- GaGe$_2$Te$_3$ in P3m1, #156: r2SCAN+rVV10 ΔE$_f$ -0.1 eV/atom
- LiMgCd in Pnma: r2SCAN α$_{sol}$ (flat surface) 25 %, plasmonic quality factor −ε$_1$/ε$_2$ at 250 nm 2.77, 250 nm reflectivity 76 %, visible light transmission (VLT) at 10 nm film thickness 17 %, polarization contrast in reflectance at 250 nm 3 points
- Na$_2$Al$_2$Sb$_2$O$_7$ in P-3m1, #164: HSE06 computed minimum direct band gap 4.73 eV, theoretical density 3.64 g/cm3, E$_{compound}$ − E$_{competing}$ phases 26 meV atom⁻¹
- GaPSeS$_3$ in P1, #1: r2SCAN+rVV10 m*$_{DOS}$,e 0.91 mₑ, effective electron mass m$_n$* in the direction of lowest mass 0.57 mₑ, heaviest principal electron mass 1.37 mₑ, interband spacing to the next-higher band at the electron band edge 0.87 eV, DOS effective mass m$_d$* for holes 0.84 mₑ, m$_h$* along the lightest direction 0.58 mₑ
- HfAu$_4$ in P2$_1$/m, #11: r2SCAN ΔE$_f$ -0.4 eV/atom
- KLi$_2$Br$_3$ in Cmc2$_1$, #36: r2SCAN theoretical density 2.65 g/cm3, E$_{compound}$ − E$_{competing}$ phases 26 meV atom⁻¹, cohesive energy per atom 3.13 eV/atom
- sodium germanide in C2/c, #15: HSE06 computed minimum direct band gap 1.26 eV
- NiSi$_4$P$_3$ in Pmm2, #25: r2SCAN ΔE$_f$ -0.2 eV/atom